DFT results

Within PBE0@PBE, In4SnGeSi2O14 in Cm is found to have a computed band gap of 4.7 eV.
Within DFT (PBEsol), the (010) surface of Ge2STe in Cm (10.0 Å film) is found to have a mean nearest-neighbor separation of 2.509 Å, a vertical distance between the film's topmost and bottommost nuclei of 8.136 Å and a min. internuclear distance of 2.285 Å.
Within DFT-LDA, a neutral Si vacancy (5-fold site) in BaIn4Si3 in P4/mmm (32-atom cell) is found to have a D(E) averaged from about 0.4 eV below to about 0.4 eV above E_F of 0.476 states/eV per atom.
Vac_Ba^0 in BaPtSi3 in No. 107 (25-atom host supercell) was studied in DFT (PBEsol) (remark: doubtful: the average over energy may be far from the value at the Fermi level itself, and can even change the other way), where its D(E) averaged from about 0.4 eV below to about 0.4 eV above E_F equals 0.354 states/eV per atom.